Computed values

PBE gives CrOF<sub>2</sub> in P3<sub>1</sub>12 a formation enthalpy of -2.23 eV atom⁻¹.

r²SCAN+U predicts that MnTi<sub>2</sub>Cl<sub>6</sub> in P-31m has a D<sub>calc</sub> of 2.75 g/cm3 and a decomposition energy ΔE<sub>d</sub> (compound minus competing phases) of 0 meV per atom.